{"compound": "LiCu2VO4", "space_group": "Pmn2_1, #31", "system": "(2 3 0) surface plane", "method": "r2SCAN", "surface energy [J/m2]": 0.5}
{"compound": "Ge2SeS", "space_group": "P2_1/m, #11", "method": "r2SCAN+rVV10", "energy of formation [eV/atom]": -0.2}
{"compound": "LiY3MgAs4", "space_group": "P2/m, #10", "system": "(1 0 -3) surface plane", "method": "r2SCAN+rVV10", "remark": "perhaps lowered by a distortion", "surface energy [J/m2]": 0.9}
{"compound": "Na3BO3", "space_group": "P21/c", "system": "temperature: 300", "method": "Boltzmann equation in PET-MAD, on a structure that the potential relaxed and DFT didn't", "share of the lattice thermal conductivity that is tunnelling between modes at 300 K by the Boltzmann equation in a learned potential [%]": 37.00, "share of the heat-carrying phonons' scattering that is by four-phonon collisions at 300 K by the Boltzmann equation in a learned potential [%]": 16.0, "free path beyond which half of the heat is carried at 300 K by the Boltzmann equation in a learned potential [nm]": 5.3, "lattice thermal conductivity along a at 300 K by the Boltzmann equation in a learned potential [W/(m K)]": 2.05, "lattice thermal conductivity along b at 300 K by the Boltzmann equation in a learned potential [W/(m K)]": 1.68, "lattice thermal conductivity along c at 300 K by the Boltzmann equation in a learned potential [W/(m K)]": 1.91}
{"compound": "BaCaV2O7", "space_group": "Pnma, #62", "method": "r2SCAN+rVV10", "shear modulus [GPa]": 24, "Young's modulus [GPa]": 64}
{"compound": "niobium ditelluride", "space_group": "P6_3/mmc, #194", "method": "r2SCAN+D4", "shear modulus [GPa]": 18, "Young's modulus [GPa]": 45}
{"compound": "CsGa2F6", "space_group": "Fd-3m, #227", "method": "r2SCAN", "net moment [μB/atom]": 0.0}
{"compound": "SrThOs4B4", "space_group": "F222", "method": "Meep, on r2SCAN", "contrast of the mask's dense lines [%]": 97.1, "mask's difference in best focus between two pitches [nm]": 5.9}
{"compound": "HfAs2S2", "space_group": "R-3m, #166", "method": "r2SCAN+rVV10", "computed least direct gap [eV]": 1.00}
{"compound": "Pt2TiO6", "space_group": "P-31m, #162", "method": "r2SCAN", "lattice thermal conductivity in its best direction at 300 K by the Boltzmann equation in r2SCAN [W/(m K)]": 33.09, "ratio of the lattice thermal conductivity to the linear expansion at 300 K in r2SCAN [MW/m]": 5.49}
{"compound": "BaBi7O", "space_group": "P-3m1", "method": "r2SCAN", "shear modulus [GPa]": 10, "Young's modulus [GPa]": 28}
{"compound": "ReIr", "space_group": "Pmma, #51", "method": "r2SCAN", "spin polarisation of the current, negative for the minority spin [%]": 0.00, "lowest plasma frequency of any direction [eV]": 4.58, "highest plasma frequency of any direction [eV]": 6.73, "resistivity times mean free path [10⁻¹⁶ Ω m²]": 9.6, "resistivity times mean free path, along the best axis [10⁻¹⁶ Ω m²]": 8.0, "resistivity times mean free path, along the worst axis [10⁻¹⁶ Ω m²]": 16.3}
{"compound": "Sc4Tc2AlSi", "space_group": "P4/mmm, #123", "method": "r2SCAN", "density [g/cm³]": 5.13, "energy above competing phases [meV/atom]": 99, "cohesive energy [eV/atom]": 5.06, "states at Fermi level [per eV per atom]": 0.44}
{"compound": "Zn3AlPS3", "space_group": "R3m, #160", "method": "r2SCAN", "density [g/cm³]": 3.67, "cohesive energy [eV/atom]": 3.43}
{"compound": "Cs2TeSeS", "space_group": "Cc, #9", "method": "r2SCAN+rVV10", "energy of formation [eV/atom]": -1.0}
{"compound": "SiO(SeO3)", "space_group": "P2_1/c, #14", "method": "G₀W₀@r2SCAN", "computed least direct gap by G0W0, before the exciton [eV]": 7.48}
{"compound": "CsGe7P15", "space_group": "R3m, #160", "method": "r2SCAN+rVV10", "volume [Å³/atom]": 22}
{"compound": "Sr3PbO4", "space_group": "R3m, #160", "system": "carriers: holes", "method": "HSE06 without spin-orbit coupling, averaged at 300 K, over all directions", "mean hole mass in HSE06 without spin-orbit coupling [mₑ]": 0.35}
{"compound": "Li2PdGa", "space_group": "F-43m, #216", "method": "r2SCAN", "computed band gap [eV]": 0.0}
{"compound": "K2BaPdV2O8", "space_group": "P-1, #2", "method": "r2SCAN+rVV10", "net moment [μB/atom]": 0.0}
{"compound": "NaYCd2Te4", "space_group": "P-3m1, #164", "method": "HSE06", "computed least direct gap [eV]": 1.92}
{"compound": "In4SeS4", "space_group": "I4/m, #87", "method": "r2SCAN with the coupling to phonons", "Sommerfeld coefficient γ in r2SCAN [mJ/(mol K²)]": 6.53}
{"compound": "K2SeS4", "space_group": "Pnma, #62", "method": "r2SCAN", "density [g/cm³]": 2.27, "energy above competing phases [meV/atom]": 36, "cohesive energy [eV/atom]": 2.96}
{"compound": "NbAsO4", "space_group": "Pna2_1, #33", "system": "window: 120 400", "method": "r2SCAN", "scattering efficiency of the strongest Raman line between 120 and 400 cm⁻¹ [10⁻⁹ per cm and steradian]": 944.6, "scattering efficiency of all the Raman lines between 120 and 400 cm⁻¹, longitudinal ones aside [10⁻⁹ per cm and steradian]": 4065.6, "share of the strongest Raman line between 120 and 400 cm⁻¹ in the spectrum's area [%]": 12, "highest vibration at Γ, without the longitudinal shift [cm⁻¹]": 934}